First-principles data

| crystal | system | functional | remark | result |
|---|---|---|---|---|
| the gas-phase dissociation ZnHBr → ZnH + Br | - | PBE0-D3(BJ)//ωB97X-D3(BJ) | not checked against measurements | BDE(0 K) 4.02 eV |
| the gas-phase dissociative ionization e⁻ + AcOEt → CH3CHOC(O)CH3⁺ + H + 2 e⁻ | parent molecule: ethyl acetate | B2GP-PLYP-D3(BJ)//ωB97X-D3(BJ) | this method's mean absolute error is over its lab check's limit | thermochemical onset at 0 K 10.64 eV |
| fluorine substituting for oxygen in amorphous gallium zinc oxide with Ga:Zn = 1:1 | at an O site originally bonded to Ga at 1.84 Å, Ga at 1.86 Å, Zn at 1.94 Å | HSE06 (relaxed in HSE06) | a learned potential made the glass; not checked against measurements; one site in one model | incorporation energy of ½F₂ into the O vacancy (initial charge 0, final charge +1, Fermi energy at the CBM, negative if exothermic) -3.35 eV; incorporation energy of ½F₂ into the O vacancy (initial charge +2, final charge +1, Fermi energy at the CBM, negative if exothermic) -4.53 eV |
| dissociative attachment process e + IrHCl₃ → Cl⁻ + IrHCl₂ in the gas phase | - | B2GP-PLYP-D3(BJ)//ωB97X-D3(BJ) | not checked against measurements | thermochemical onset at 0 K -1.06 eV |
| aqueous conversion of [Fe(NH3)5(H2O)]²⁺ (octahedral, quintet) to [Fe(NH3)5(H2O)]²⁺ (octahedral, singlet) | - | r2SCAN-D4/SMD//B3LYP-D4 with no outer waters | not checked against measurements | ΔG° at 25 °C 52.8 kJ/mol |
| gaseous SiH2I | name: iodosilyl radical | binary-encounter-Bethe (BEB) theory on Hartree-Fock orbitals with an ωB97M-V threshold | not checked against measurements | 10 eV total electron ionisation (EI) cross-section 0.265 Å²; 12 eV total electron ionisation (EI) cross-section 1.09 Å²; 15 eV total electron ionisation (EI) cross-section 2.82 Å²; 20 eV total electron ionisation (EI) cross-section 5.28 Å²; 30 eV total electron ionisation (EI) cross-section 8.10 Å²; 50 eV total electron ionisation (EI) cross-section 9.57 Å² |
| free-standing wz-AlN(11-20) (bulk space group P6_3mc, thickness of 10 cation layers) | with 3 HF taken up on each face per 27 Å² cell | r2SCAN+rVV10 | not checked against measurements; sensitive to the arrangement of H | absolute difference in E_vac between the top and bottom surfaces 0.01 eV; ionization energy shift with respect to the bare film (referenced to the bulk band edge, average of both faces) 0.91 eV |
| ZrCl4 adsorbed on bare monoclinic HfO2(001) | coverage 0.95 per nm², intact | r2SCAN+rVV10 | partly dissociated, with a bond stretched by over 18%; the surface is metastable, as it has a lower form; a bond of the surface opens | shortest bond from adsorbate Cl to surface Hf 2.55 Å; shortest bond from adsorbate Zr to surface O 2.00 Å; largest change in zirconium-chlorine bond length on adsorption 0.435 Å |